We ran r2SCAN with HSE06 band edges on Co on Ga's site in GaAl3O6 in R-3 and found that its zero-phonon line energy E$_{ZPL}$ for capture of an electron by the defect with charge +1 is 5.32 eV, its d$_{FC}$ (electron capture, initial charge state +1) is 0.86 eV, its ⟨ħω⟩ (e⁻ capture, initial q = +1) is 86 meV, its lower-bound Huang-Rhys factor for capture of an electron by the defect with charge +1 is 9.9, its classical nonradiative multiphonon (NMP) barrier for electron capture in charge state +1 is 5.81 eV and its E$_{em}$ (radiative e⁻ capture, initial charge +1) is 4.46 eV.

When Cr2Ta2O11 in R-3m is calculated with HSE, the calculated electronic band gap of a single layer is 3.22 eV.